Calculated properties

Task: estimate the HSE06 result for the Al_{Hf}-Hᵢ associate in ferroelectric orthorhombic hafnia (charge +1, spin 1/2, about C1 symmetry, nucleus: Hf with 7 O at 2.05 to 2.26 Å, 2.13 Å from the atom with the most spin) (remark: a lower, rearranged state exists; the electron may be partly the host's own; the isotropic part lacks core polarization).
Answer: principal ¹⁷⁷Hf hyperfine value (smallest in size) -13.0 MHz, principal ¹⁷⁷Hf hyperfine value (middle in size) -13.5 MHz and principal ¹⁷⁷Hf hyperfine value (largest in size) -14.4 MHz